Calculated properties

- ordered Cd₀.₅Hg₀.₅Te in P3m1, #156, at 1 GPa: LDA lattice parameter along the a axis 4.516 Å, unit-cell edge length c 7.411 Å, density ρ 7.210 g cm⁻³, average nearest-neighbour interatomic distance 2.768 Å, d_min(Hg–first shell) 2.773 Å, maximum first-shell Hg–neighbour separation r_max 2.778 Å
- Nb₂Mo₂CN₃ in P2/m, #10: r2SCAN density of states within about 0.2 eV of the Fermi energy 0.256 states/eV per atom
- WMoSe₃Te, 2D form, +0.75% uniaxial strain in its plane, at right angles to a shortest lattice vector: PBE (remark: doubtful) ionization energy 5.30 eV
- Pd5InAs in P4/mmm, +2% biaxial strain in the (001) plane: AM05 density of states within about 0.2 eV of the Fermi energy 0.215 states/eV per atom